Computed values

crystal & symmetry & system & theory & remark & result \\
\hline
alpha-quartz SiO₂ & P3₂21 & O–Zr defect pair (Oᵢ–Zr(Si)), charge -2 & r²SCAN & such values missed their lab check & O 1s initial-state CLS (binding-energy scale, perfect-crystal reference) of one atom at a distance of 5.5 Å from the defect centre -2.75 eV \\
monoclinic HfO2 & P21/c & S on O's site, charge +2, on the O site with 3 Hf at 2.04 to 2.14 Å & r²SCAN & such values missed their lab check & O 1s initial-state CLS (binding-energy scale, perfect-crystal reference) of one atom at a distance of 3.0 Å from the defect centre 0.37 eV; O 1s initial-state CLS (binding-energy scale, perfect-crystal reference) of one atom at a distance of 3.3 Å from the defect centre 0.28 eV; initial-state O 1s core-level shift (CLS) in binding energy vs. pristine bulk, mean over 2 atoms 3.4 Å from the defect centre 0.40 eV; O 1s initial-state CLS (binding-energy scale, perfect-crystal reference) of one atom at a distance of 3.8 Å from the defect centre 0.57 eV; O 1s initial-state CLS (binding-energy scale, perfect-crystal reference) of one atom at a distance of 4.0 Å from the defect centre 0.61 eV; O 1s initial-state CLS (binding-energy scale, perfect-crystal reference) of one atom at a distance of 4.1 Å from the defect centre 0.73 eV \\